According to PBEsol ΔSCF on r²SCAN+rVV10 geometries, a C atom (in C3H8HfN; bonded to 2 H, N and C) of the adsorbed product of the step O-H* + (O)2Hf(NEtMe)2* → (O)3Hf(NEtMe)* + HNEtMe (earlier: Hf(NEtMe)4 binds at O-H and loses NEtMe as HNEtMe, then the grafted group loses NEtMe as HNEtMe to another O-H) on hydroxylated monoclinic HfO₂ (001) facet with 7.6 μ-OH groups per nm² (θ = 0.95 nm⁻²) (remark: not checked against measurements; the product may have lower forms) has an E_B(C 1s) − E_B(C 1s of C bonded to 2 H, N and C in gas-phase Hf(NEtMe)4) of -0.07 eV.

At the HSE06 ΔSCF on r²SCAN+rVV10 geometries level, a C atom (in a molecule with no bond to the surface; bonded to H and 2 C; one of 5 alike) of intact adsorbed benzaldehyde on amorphous SiO₂ with 4.1 OH groups/nm² (θ = 0.69 nm⁻²) (remark: not checked against measurements; one small patch, and a learned potential made the glass; the surface is metastable, as it has a lower form; at best metastable, as a reacted form is lower) shows a core-level C 1s binding-energy shift (relative to C bonded to H and 2 C in gaseous benzaldehyde, a mean over 5 such atoms) of -0.50 eV.